Computed values

MoWGe2Si2 [Amm2] by HSE06 -> theoretical energy band gap 0.0 eV
orthorhombic BaAu2SiSe4(001) slab [#23], 12.4 Å film by r2SCAN+rVV10 -> theoretical energy band gap 1.7 eV
orthorhombic Pd3Au4(010) slab [#71], 3.9 Å film by HSE06 -> theoretical energy band gap 0.0 eV
hexagonal BaGa3(10-11) slab [#194], 10.9 Å film by HSE06 -> theoretical energy band gap 0.0 eV
orthorhombic Pd4Au(001) slab [#71], 6.9 Å film by HSE06 -> theoretical energy band gap 0.0 eV
La4Cu2O [I4/mmm], (100) surface, 4.9 Å film by HISS -> theoretical energy band gap 0.0 eV
tetragonal CrBr2(001) slab [#136], 3.7 Å film by HSE06 -> theoretical energy band gap 2.6 eV
orthorhombic CrIrCo2(001) slab [#63], 8.0 Å film by r2SCAN (remark: doubtful) -> theoretical energy band gap 0.0 eV